Computed values

Formula; Symmetry; System; Theory; Remark; Result; measured
ScMo7(P2O7)8; P-1; -; r2SCAN+U; -; energy of formation -2.40 eV/atom; -
Mg2Ga2S5; P-3m1; -; HSE06+D3; -; calculated band gap 2.54 eV; -
MnFeGa2; P4/mmm; -; r2SCAN; -; "density 7.72 g/cm³; cohesive energy 3.55 eV/atom; states at Fermi level 0.35 per eV per atom"; -
Cu2ZrSn; P63/mmc; (11-20) surface; r2SCAN; on (11−20), with the saddle 1.09 eV below the gas; barrier to splitting gaseous CO2 in r2SCAN 0.00 eV; -
Ho2Nb3Si4; Pnma; -; r2SCAN; -; "shear modulus 103 GPa; Young's modulus 251 GPa"; -
Fe6Co; R-3m; -; r2SCAN; 29% if the elements aren't told apart; share of the equilibrium shape on its main form of face 16 %; -
brownmillerite Sr2In2O5; Ima2; (010) surface; r2SCAN+rVV10; -; surface energy 1.30 J/m2; -
scheelite-type yttrium arsenate; I4_1/a; -; r2SCAN+rVV10; -; "density 5.46 g/cm³; cohesive energy 5.82 eV/atom"; YAsO4 (chernovite (zircon type), I41/amd): density 4.85 g/cm³